Computed values

r2SCAN+rVV10 gives the reaction La-O-H* + Zr(NMe2)4 → La-O-Zr(NMe2)3* + HNMe2 (next cycle's ligand exchange; following O-H* + LaCp3 → O-La(C5H5)2* + CpH and then O-La(C5H5)2* + H2O → O-La(C5H5)(OH)* + CpH and then O-La(C5H5)(OH)* + H2O → O-La(OH)2* + CpH; the grafted La is bonded to two O and two OH of the surface) on α-cristobalite SiO2(101) with 4.9 single silanols per nm² (1.63 nm² cell) (remark: the starting surface has a lower form) a calculated thin-slab band gap with surface states for the starting surface of 5.70 eV, a calculated thin-slab band gap including surface states at the transition state of 3.48 eV and a calculated thin-slab E_g including surface states after reaction and desorption of any gaseous byproduct of 3.78 eV.
HSE06-D3(BJ)//r2SCAN+rVV10 gives the etch step (*NH)2(*O)Si(OH) + H2O(g) → (*NH)2Si(OH)2 + *OH (H2O breaking the Si-O back bond) on NH₂/OH/NH-terminated a-Si₂N₂O (1.7, 3.4 and 3.4 groups/nm², respectively) (1.18 nm² slab cell, reaction at the Si with starting bonds of 1.62 and 1.66 Å to O and 1.70 and 1.73 Å to N, of which the 1.66 Å one is cleaved) (remark: one patch of a glass that a learned potential made; one site of one small amorphous model; the surface is metastable, as it has a lower form) a calculated electronic band gap of the thin slab prior to the step, with surface states included of 5.19 eV, a vacuum-referenced highest occupied eigenvalue of the slab prior to the step of -6.25 eV, a lowest unoccupied orbital energy of the initial slab on the absolute vacuum scale of -1.06 eV and a calculated band gap of the thin slab at the transition state, including surface states of 5.07 eV.
HSE06-D3(BJ)//r2SCAN+rVV10 gives the reaction Si-H* + InCl3 → Si-InCl2* + HCl (ligand exchange on a hydrogen-ended surface) on dimerized silicon (100)-(2×1) with one Si–H bond per dimer atom (1.18 nm² supercell) (remark: its k-points omit Γ, so the gap may be too wide) a calculated thin-slab band gap with surface states for the starting surface of 2.12 eV, a position of the slab's highest filled level on the vacuum scale prior to the reaction step of -5.49 eV and a position of the initial slab's lowest empty electronic state relative to E_vac of -3.37 eV.
HSE06-D3(BJ)//r2SCAN+rVV10 predicts that the etch step F(g) → F (on the site's own Ge), with none of the surface's bonds parted (the first reaction of F• near the Ge-Ge back bond of (*Ge)3GeCl) on (111)-oriented germanium in which every top surface atom carries one Cl atom (1.25 nm² surface cell) (remark: its k-points omit Γ, so the gap may be too wide) has a calculated electronic band gap of the thin slab prior to the step, with surface states included of 1.72 eV, a vacuum-referenced highest occupied eigenvalue of the slab prior to the step of -6.53 eV and a lowest unoccupied orbital energy of the initial slab on the absolute vacuum scale of -4.81 eV.
HSE06-D3(BJ)//r2SCAN+rVV10 predicts that the etch step *Ga + *OH + HCl(g) + H2O(g) → *Ga-Cl + H2O(g) + H2O(g) (HCl turning OH into H2O, with H2O as the proton's relay) on hydroxylated (010) surface of β-Ga₂O₃, with terminal and bridging OH at 5.8 and 5.8 nm⁻² respectively (1.37 nm² surface cell) has a calculated electronic band gap of the thin slab prior to the step, with surface states included of 4.62 eV, a vacuum-referenced highest occupied eigenvalue of the slab prior to the step of -7.80 eV, a lowest unoccupied orbital energy of the initial slab on the absolute vacuum scale of -3.18 eV, a calculated E_g (thin slab with surface states, after the step, any gaseous product desorbed) of 4.21 eV, a top of the slab's occupied states relative to vacuum at the end of the step, with any evolved gas removed of -7.78 eV and a slab LUMO energy vs. vacuum after reaction, with any gas-phase product removed of -3.57 eV.
HSE06-D3(BJ)//r2SCAN+rVV10 gives the etch step H(g) → H (on the site's neighbour Ge), with the surface's Ge-Ge parted (the first reaction of H• near the Ge-Ge back bond of (*Ge)(*Si)(*SiH)GeH) on (100)-oriented Si₀.₅Ge₀.₅ with a 2×1 surface whose dimer atoms each carry one H (near the site: one Ge that starts bonded to Si at 2.38, Ge at 2.44, Ge at 2.44 and Ge at 2.46 Å, 1.22 nm² cell) (remark: its k-points omit Γ, so the gap may be too wide; one random arrangement of the alloy) a calculated electronic band gap of the thin slab prior to the step, with surface states included of 2.07 eV, a vacuum-referenced highest occupied eigenvalue of the slab prior to the step of -5.26 eV, a lowest unoccupied orbital energy of the initial slab on the absolute vacuum scale of -3.19 eV and a calculated bandgap of the thin slab with surface states in the adsorbed-product configuration of 0.94 eV.
HSE06-D3(BJ)//r2SCAN+rVV10 gives the reaction O-H* + (O)2Zr(NEtMe)2* → (O)3Zr(NEtMe)* + HNEtMe (later ligand exchange; following O-H* + Zr(NEtMe)4 → O-Zr(NEtMe)3* + HNEtMe and then O-H* + O-Zr(NEtMe)3* → (O)2Zr(NEtMe)2* + HNEtMe; the grafted Zr is bonded to four O of the surface) on hydroxylated monoclinic ZrO₂(1̄11), with 4.5 bridging OH per nm² (1.33 nm² supercell) (remark: the initial surface has a lower form) a calculated thin-slab band gap with surface states for the starting surface of 4.33 eV, a position of the slab's highest filled level on the vacuum scale prior to the reaction step of -5.94 eV and a position of the initial slab's lowest empty electronic state relative to E_vac of -1.61 eV.